r2SCAN meta-GGA predicts that orthorhombic La7Pt2Ge2 (Imm2, No. 44) has a La 5d contribution to N(EF) in states per eV per La atom of 0.91, a La 4f contribution to N(EF) in states per eV per La atom of 0.085, a Pt 5d contribution to N(EF) in states per eV per Pt atom of 0.15, a Ge 4s contribution to N(EF) in states per eV per Ge atom of 0.013 and a Ge 4p contribution to N(EF) in states per eV per Ge atom of 0.19.
r2SCAN meta-GGA predicts that monoclinic V2Au (C2/m, No. 12) has a V 3d contribution to N(EF) in states per eV per V atom of 0.98 and an Au 5d contribution to N(EF) in states per eV per Au atom of 0.15.
r2SCAN meta-GGA gives rhombohedral La6CoRu (R-3, No. 148) a La 5d contribution to N(EF) in states per eV per La atom of 0.86, a La 4f contribution to N(EF) in states per eV per La atom of 0.079, a Co 3d contribution to N(EF) in states per eV per Co atom of 0.30 and a Ru 4d contribution to N(EF) in states per eV per Ru atom of 0.23.
r2SCAN meta-GGA predicts that tetragonal Ti4Pd4Zn (I4/mmm, No. 139) has a Ti 3d contribution to N(EF) in states per eV per Ti atom of 1.19, a Pd 4d contribution to N(EF) in states per eV per Pd atom of 0.28 and a Zn 3d contribution to N(EF) in states per eV per Zn atom of 0.016.
r2SCAN meta-GGA gives monoclinic Rh3As2 (P21/m, No. 11) a Rh 4d contribution to N(EF) in states per eV per Rh atom of 0.46, an As 4s contribution to N(EF) in states per eV per As atom of 0.042 and an As 4p contribution to N(EF) in states per eV per As atom of 0.22.
r2SCAN meta-GGA predicts that Nb8Co2RhSb4 (I-42m) has a Nb 4d contribution to N(EF) in states per eV per Nb atom of 0.87, a Co 3d contribution to N(EF) in states per eV per Co atom of 1.04, a Rh 4d contribution to N(EF) in states per eV per Rh atom of 0.40, a Sb 5s contribution to N(EF) in states per eV per Sb atom of 0.010 and a Sb 5p contribution to N(EF) in states per eV per Sb atom of 0.13.
r2SCAN meta-GGA gives tetragonal Sc2WRh5B2 (P4/mbm, No. 127) a Sc 3d contribution to N(EF) in states per eV per Sc atom of 0.26, a W 5d contribution to N(EF) in states per eV per W atom of 1.52, a Rh 4d contribution to N(EF) in states per eV per Rh atom of 0.59 and a B 2p contribution to N(EF) in states per eV per B atom of 0.20.
r2SCAN meta-GGA gives tetragonal MgPd5Si (P4/mmm, No. 123) a Pd 4d contribution to N(EF) in states per eV per Pd atom of 0.19 and a Si 3p contribution to N(EF) in states per eV per Si atom of 0.37.
r²SCAN+rVV10 gives tetragonal NiGe4 (P4/mmm, No. 123) a Ni 3d contribution to N(EF) in states per eV per Ni atom of 0.43, a Ge 4s contribution to N(EF) in states per eV per Ge atom of 0.079 and a Ge 4p contribution to N(EF) in states per eV per Ge atom of 0.24.
r2SCAN meta-GGA predicts that tetragonal ordered V2In0.5Al0.5 (P4/mmm, No. 123) has a V 3d contribution to N(EF) in states per eV per V atom of 1.46, an In 5s contribution to N(EF) in states per eV per In atom of 0.047, an In 5p contribution to N(EF) in states per eV per In atom of 0.20 and an Al 3p contribution to N(EF) in states per eV per Al atom of 0.17.
r²SCAN+rVV10 gives rhombohedral Sn4Bi3 (R-3m, No. 166) a Sn 5s contribution to N(EF) in states per eV per Sn atom of 0.099, a Sn 5p contribution to N(EF) in states per eV per Sn atom of 0.30, a Bi 6s contribution to N(EF) in states per eV per Bi atom of 0.030 and a Bi 6p contribution to N(EF) in states per eV per Bi atom of 0.40.
r2SCAN meta-GGA predicts that monoclinic SrMg3In2 (C2/m, No. 12) has a Sr 4d contribution to N(EF) in states per eV per Sr atom of 0.40, an In 5s contribution to N(EF) in states per eV per In atom of 0.029 and an In 5p contribution to N(EF) in states per eV per In atom of 0.69.
r²SCAN+rVV10 gives trigonal NiVTe (P-3m1, No. 164) a Ni 3d contribution to N(EF) in states per eV per Ni atom of 0.73, a V 3d contribution to N(EF) in states per eV per V atom of 1.16, a Te 5s contribution to N(EF) in states per eV per Te atom of 0.006 and a Te 5p contribution to N(EF) in states per eV per Te atom of 0.23.
r²SCAN+rVV10 gives monoclinic K2TlCeS4 (P2/m, No. 10) a Tl 6s contribution to N(EF) in states per eV per Tl atom of 0.48, a Tl 6p contribution to N(EF) in states per eV per Tl atom of 0.007, a Ce 5d contribution to N(EF) in states per eV per Ce atom of 0.17, a Ce 4f contribution to N(EF) in states per eV per Ce atom of 4.65 and a S 3p contribution to N(EF) in states per eV per S atom of 0.14.
r2SCAN meta-GGA predicts that YRhPtAu (Pmmm) has an Y 4d contribution to N(EF) in states per eV per Y atom of 0.31, a Rh 4d contribution to N(EF) in states per eV per Rh atom of 1.09, a Pt 5d contribution to N(EF) in states per eV per Pt atom of 0.34 and an Au 5d contribution to N(EF) in states per eV per Au atom of 0.17.
r2SCAN meta-GGA gives orthorhombic Ti6Rh5Pt (Immm, No. 71) a Ti 3d contribution to N(EF) in states per eV per Ti atom of 1.21, a Rh 4d contribution to N(EF) in states per eV per Rh atom of 0.40 and a Pt 5d contribution to N(EF) in states per eV per Pt atom of 0.27.
r²SCAN+rVV10 predicts that monoclinic Tl2ScPaTe4 (P2/m, No. 10) has a Te 5p contribution to N(EF) in states per eV per Te atom of 0.041.
r2SCAN meta-GGA gives tetragonal Y2Co3ZnGe4 (P-4m2, No. 115) an Y 4d contribution to N(EF) in states per eV per Y atom of 0.47, a Co 3d contribution to N(EF) in states per eV per Co atom of 0.85, a Zn 3d contribution to N(EF) in states per eV per Zn atom of 0.010, a Ge 4s contribution to N(EF) in states per eV per Ge atom of 0.019 and a Ge 4p contribution to N(EF) in states per eV per Ge atom of 0.24.
r2SCAN meta-GGA predicts that orthorhombic CaYRhGa (Amm2, No. 38) has a Ca 3d contribution to N(EF) in states per eV per Ca atom of 0.41, an Y 4d contribution to N(EF) in states per eV per Y atom of 0.80, a Rh 4d contribution to N(EF) in states per eV per Rh atom of 0.32, a Ga 4s contribution to N(EF) in states per eV per Ga atom of 0.028 and a Ga 4p contribution to N(EF) in states per eV per Ga atom of 0.65.
r2SCAN meta-GGA gives orthorhombic Ag5Ga3 (Immm, No. 71) an Ag 4d contribution to N(EF) in states per eV per Ag atom of 0.040, a Ga 4s contribution to N(EF) in states per eV per Ga atom of 0.075 and a Ga 4p contribution to N(EF) in states per eV per Ga atom of 0.31.
r2SCAN meta-GGA predicts that tetragonal Hf4NiRh (I422, No. 97) has a Hf 5d contribution to N(EF) in states per eV per Hf atom of 1.43, a Ni 3d contribution to N(EF) in states per eV per Ni atom of 0.63 and a Rh 4d contribution to N(EF) in states per eV per Rh atom of 0.52.
r2SCAN meta-GGA predicts that monoclinic Ti4Ta4Mo3 (C2/m, No. 12) has a Ti 3d contribution to N(EF) in states per eV per Ti atom of 1.14, a Ta 5d contribution to N(EF) in states per eV per Ta atom of 0.79 and a Mo 4d contribution to N(EF) in states per eV per Mo atom of 0.44.
r2SCAN meta-GGA gives orthorhombic La2Ag2Sn3 (Cmcm, No. 63) a La 5d contribution to N(EF) in states per eV per La atom of 0.41, a La 4f contribution to N(EF) in states per eV per La atom of 0.089, an Ag 4d contribution to N(EF) in states per eV per Ag atom of 0.035, a Sn 5s contribution to N(EF) in states per eV per Sn atom of 0.017 and a Sn 5p contribution to N(EF) in states per eV per Sn atom of 0.19.
r²SCAN+U predicts that NpMo2O6 (P42/mnm) has a Np 6d contribution to N(EF) in states per eV per Np atom of 0.042, a Np 5f contribution to N(EF) in states per eV per Np atom of 0.42, a Mo 4d contribution to N(EF) in states per eV per Mo atom of 0.40 and an O 2p contribution to N(EF) in states per eV per O atom of 0.071.